Relaxed structures from a DFT study of Li on In's site in In2O3 (Ia-3)

They can include metastable forms, forms that only their symmetry keeps from distorting, and reference structures, such as a clean host or a free molecule. Many lattices were held, and may come from another functional. Learned potentials proposed many of the starting structures, and made any amorphous part.

A supercell with the defect (31 In, 1 Li and 48 O atoms), relaxed in r2SCAN:
80
Lattice="0 10.157 0 0 0 -10.157 -10.157 0 0" pbc="T T T"
In -2.497 2.216 -10.131
In -7.645 2.883 -10.142
In -5.08 5.11 -10.149
In -7.72 7.943 -10.141
O -3.66 3.749 -9.175
O -8.75 6.394 -9.184
O -1.427 8.828 -9.216
O -6.492 1.358 -9.126
O -6.079 8.75 -8.965
O -0.975 1.413 -8.806
O -9.212 3.667 -8.798
O -4.122 6.524 -8.83
O -3.749 0.981 -8.706
O -6.425 4.12 -8.731
O -1.364 6.051 -8.742
O -8.836 9.174 -8.691
In -0.031 7.613 -7.958
In -5.086 2.538 -7.926
In -7.292 -0.001 -7.618
In -7.981 5.078 -7.617
In -2.888 5.077 -7.617
In -2.188 10.156 -7.618
In -0.031 2.542 -7.276
In -5.086 7.617 -7.309
O -8.836 0.981 -6.544
O -1.363 4.105 -6.493
O -6.425 6.035 -6.502
O -3.749 9.172 -6.529
O -4.123 3.63 -6.404
O -9.212 6.489 -6.436
O -0.976 8.742 -6.428
O -6.078 1.405 -6.27
O -8.749 3.762 -6.051
O -3.66 6.404 -6.059
O -6.491 8.798 -6.108
O -1.427 1.328 -6.019
In -7.719 2.213 -5.095
In -2.536 2.865 -5.056
In -5.079 5.044 -5.084
In -0.013 5.08 -5.07
In -7.645 7.274 -5.092
In -2.498 7.939 -5.105
In -5.07 10.084 -5.053
In -10.116 10.149 -5.041
O -8.764 8.766 -4.174
O -3.714 1.332 -4.099
O -6.481 3.577 -4.06
O -1.407 6.417 -4.105
O -9.11 1.427 -3.756
O -6.038 6.444 -3.759
O -4.049 8.682 -3.778
O -0.957 3.631 -3.725
O -8.798 6.009 -3.663
O -3.731 4.107 -3.643
O -1.34 9.192 -3.647
O -6.214 0.503 -3.099
In -10.09 7.657 -2.877
In -5.04 2.541 -2.807
Li -8.148 0.004 -2.542
In -2.868 -0.001 -2.539
In -7.27 5.078 -2.539
In -2.165 5.077 -2.538
In -5.04 7.614 -2.269
In -10.089 2.499 -2.201
O -6.213 9.652 -1.976
O -1.34 0.964 -1.432
O -8.797 4.147 -1.414
O -3.731 6.047 -1.433
O -0.957 6.526 -1.352
O -4.047 1.471 -1.299
O -6.039 3.711 -1.318
O -9.112 8.729 -1.322
O -1.406 3.739 -0.973
O -6.48 6.578 -1.015
O -3.712 8.822 -0.979
O -8.763 1.389 -0.902
In -10.116 0.006 -0.036
In -5.07 0.07 -0.025
In -0.013 5.076 -0.008
In -2.536 7.29 -0.021

A supercell with the defect (31 In, 1 Li and 48 O atoms), relaxed in HSE06:
80
Lattice="0 10.157 0 0 0 -10.157 -10.157 0 0" pbc="T T T"
In -2.497 2.223 -10.133
In -7.647 2.887 -10.141
In -5.076 5.114 -10.15
In -7.726 7.935 -10.129
O -3.658 3.756 -9.168
O -8.756 6.393 -9.175
O -1.43 8.829 -9.21
O -6.489 1.36 -9.125
O -6.089 8.761 -8.968
O -0.988 1.416 -8.807
O -9.21 3.673 -8.799
O -4.12 6.529 -8.832
O -3.751 0.991 -8.703
O -6.424 4.118 -8.733
O -1.364 6.059 -8.744
O -8.841 9.168 -8.684
In -0.035 7.614 -7.951
In -5.086 2.54 -7.927
In -7.294 0 -7.618
In -2.193 0 -7.618
In -7.981 5.079 -7.618
In -2.885 5.079 -7.618
In -0.035 2.543 -7.284
In -5.086 7.617 -7.309
O -8.841 0.989 -6.551
O -1.364 4.099 -6.492
O -6.424 6.039 -6.502
O -3.752 9.166 -6.532
O -4.12 3.627 -6.403
O -9.209 6.483 -6.436
O -0.989 8.742 -6.428
O -6.088 1.397 -6.268
O -8.756 3.764 -6.06
O -3.658 6.401 -6.066
O -6.489 8.797 -6.11
O -1.429 1.328 -6.026
In -7.726 2.222 -5.107
In -2.536 2.862 -5.056
In -5.076 5.043 -5.085
In -0.014 5.078 -5.069
In -7.647 7.27 -5.094
In -2.497 7.934 -5.102
In -5.065 10.082 -5.056
In -10.12 10.151 -5.044
O -8.784 8.753 -4.191
O -3.713 1.33 -4.092
O -6.477 3.567 -4.06
O -1.405 6.414 -4.101
O -9.11 1.434 -3.766
O -6.042 6.435 -3.758
O -4.045 8.677 -3.782
O -0.963 3.63 -3.726
O -8.796 6.01 -3.665
O -3.729 4.102 -3.645
O -1.342 9.188 -3.646
O -6.192 0.491 -3.088
In -10.089 7.658 -2.877
In -5.037 2.543 -2.805
Li -8.143 0.001 -2.54
In -2.867 0 -2.539
In -7.271 5.078 -2.539
In -2.165 5.078 -2.539
In -5.037 7.614 -2.273
In -10.089 2.499 -2.202
O -6.191 9.667 -1.989
O -1.341 0.97 -1.432
O -8.796 4.147 -1.413
O -3.729 6.055 -1.433
O -0.963 6.528 -1.352
O -4.044 1.48 -1.295
O -6.043 3.722 -1.32
O -9.11 8.723 -1.312
O -1.404 3.744 -0.977
O -6.476 6.59 -1.018
O -3.713 8.827 -0.987
O -8.783 1.403 -0.888
In -10.12 0.006 -0.034
In -5.064 0.075 -0.023
In -0.014 5.079 -0.009
In -2.536 7.295 -0.022

A supercell with the defect (31 In, 1 Li and 48 O atoms), relaxed in PBEsol:
80
Lattice="0 10.157 0 0 0 -10.157 -10.157 0 0" pbc="T T T"
In -5.081 5.111 -10.151
In -2.497 2.218 -10.13
In -7.649 2.884 -10.143
In -7.724 7.94 -10.136
O -3.664 3.75 -9.174
O -8.757 6.394 -9.178
O -1.425 8.828 -9.213
O -6.49 1.359 -9.129
O -6.085 8.755 -8.963
O -0.978 1.411 -8.807
O -9.213 3.67 -8.8
O -4.121 6.525 -8.829
O -3.749 0.986 -8.708
O -6.428 4.118 -8.734
O -1.366 6.053 -8.745
O -8.838 9.173 -8.689
In -0.034 7.614 -7.957
In -5.087 2.539 -7.929
In -7.289 0 -7.618
In -2.19 0 -7.618
In -7.983 5.079 -7.618
In -2.891 5.079 -7.617
In -0.034 2.544 -7.277
In -5.087 7.618 -7.307
O -8.837 0.984 -6.547
O -1.366 4.104 -6.491
O -6.427 6.039 -6.501
O -3.749 9.171 -6.526
O -4.121 3.632 -6.406
O -9.213 6.486 -6.436
O -0.979 8.747 -6.428
O -6.083 1.403 -6.273
O -8.757 3.762 -6.056
O -3.664 6.406 -6.061
O -6.49 8.799 -6.107
O -1.425 1.33 -6.022
In -7.723 2.216 -5.1
In -2.536 2.867 -5.057
In -5.081 5.046 -5.085
In -0.016 5.08 -5.07
In -7.649 7.273 -5.092
In -2.497 7.94 -5.105
In -5.07 10.086 -5.05
In -10.116 10.151 -5.043
O -8.763 8.77 -4.17
O -3.71 1.333 -4.098
O -6.48 3.578 -4.065
O -1.405 6.419 -4.101
O -9.104 1.422 -3.754
O -6.043 6.445 -3.757
O -4.042 8.683 -3.776
O -0.96 3.633 -3.725
O -8.799 6.011 -3.664
O -3.732 4.106 -3.646
O -1.338 9.19 -3.648
O -6.204 0.499 -3.095
In -10.089 7.657 -2.877
In -5.04 2.539 -2.811
Li -8.149 0.001 -2.539
In -2.867 0 -2.539
In -7.27 5.078 -2.539
In -2.166 5.079 -2.539
In -5.04 7.618 -2.266
In -10.089 2.5 -2.202
O -6.203 9.66 -1.982
O -1.337 0.968 -1.43
O -8.799 4.146 -1.413
O -3.732 6.051 -1.433
O -0.96 6.526 -1.353
O -4.042 1.473 -1.302
O -6.044 3.712 -1.322
O -9.105 8.736 -1.325
O -1.405 3.738 -0.978
O -6.479 6.579 -1.014
O -3.709 8.823 -0.98
O -8.76 1.386 -0.91
In -10.116 0.007 -0.035
In -5.069 0.071 -0.028
In -0.016 5.077 -0.009
In -2.536 7.29 -0.021

A supercell with the defect (31 In, 1 Li and 48 O atoms), relaxed in RPBE:
80
Lattice="0 10.157 0 0 0 -10.157 -10.157 0 0" pbc="T T T"
In -5.082 5.111 -10.151
In -2.496 2.217 -10.127
In -7.648 2.879 -10.149
In -7.717 7.953 -10.147
O -3.654 3.755 -9.178
O -8.738 6.392 -9.188
O -1.434 8.836 -9.223
O -6.503 1.353 -9.132
O -6.076 8.741 -8.969
O -0.966 1.42 -8.812
O -9.215 3.657 -8.805
O -4.122 6.535 -8.836
O -3.755 0.979 -8.699
O -6.42 4.12 -8.725
O -1.359 6.049 -8.735
O -8.841 9.179 -8.684
In -0.031 7.613 -7.963
In -5.088 2.537 -7.927
In -7.288 0 -7.618
In -2.187 0 -7.618
In -7.981 5.078 -7.618
In -2.892 5.079 -7.618
In -0.031 2.544 -7.271
In -5.088 7.62 -7.309
O -8.841 0.977 -6.552
O -1.359 4.108 -6.501
O -6.42 6.037 -6.511
O -3.755 9.177 -6.535
O -4.122 3.622 -6.399
O -9.214 6.498 -6.43
O -0.967 8.738 -6.423
O -6.074 1.416 -6.267
O -3.654 6.402 -6.056
O -6.502 8.804 -6.104
O -1.434 1.321 -6.013
O -8.738 3.764 -6.047
In -7.717 2.203 -5.088
In -2.537 2.865 -5.055
In -5.082 5.046 -5.085
In -0.014 5.078 -5.07
In -7.648 7.278 -5.087
In -2.496 7.941 -5.107
In -10.109 10.146 -5.039
In -5.08 10.084 -5.047
O -3.709 1.326 -4.102
O -6.489 3.588 -4.066
O -1.414 6.414 -4.105
O -8.725 8.794 -4.147
O -6.041 6.458 -3.763
O -4.049 8.674 -3.78
O -9.1 1.414 -3.744
O -0.952 3.617 -3.731
O -8.806 6.009 -3.654
O -3.737 4.109 -3.634
O -1.332 9.191 -3.638
O -6.243 0.508 -3.102
In -10.083 7.66 -2.877
In -5.048 2.536 -2.815
Li -8.163 0.001 -2.539
In -2.867 0.001 -2.539
In -7.267 5.078 -2.539
In -2.163 5.078 -2.539
In -5.048 7.621 -2.262
In -10.083 2.497 -2.201
O -6.242 9.651 -1.975
O -1.331 0.966 -1.439
O -8.806 4.148 -1.424
O -3.737 6.048 -1.444
O -4.048 1.482 -1.298
O -6.041 3.698 -1.315
O -0.952 6.541 -1.348
O -9.1 8.743 -1.334
O -1.413 3.743 -0.974
O -6.489 6.568 -1.013
O -3.708 8.83 -0.977
O -8.723 1.361 -0.933
In -10.108 0.011 -0.039
In -5.079 0.073 -0.032
In -0.014 5.079 -0.008
In -2.537 7.291 -0.024
